Computed values

Crystal; Symmetry; Case; Theory; net magnetic moment μ [Bohr magnetons per atom]; lab value
trigonal VSn₄S₉Se; No. 156; -; r²SCAN; 0.07; -
trigonal GeReSe₄; No. 156; pressure: 1.5 GPa; DFT-LDA; 0.10; -
rhombohedral GaFe₃O₆; No. 146; -; GGA-PBE; 0.50; -
CsCl-type RhFe; -; -; RPBE; 2.14; "saturation moment per atom 1.85 μB (CsCl-type, polycrystal, 52.0 at.% Rh; high-temperature ferromagnetic phase, extrapolated to 0 K, magnetization)"
tetragonal SmAuSi; No. 129; -; DFT-LDA; 2.03; -
orthorhombic H₂MnFeO₄; No. 26; -; GGA-PBEsol; 0.13; -
orthorhombic NaNiSi₂O₆; No. 21; -; r²SCAN; 0.00; -
rhombohedral MnZrO₃; No. 161; -; GGA-PBE; 0.00; -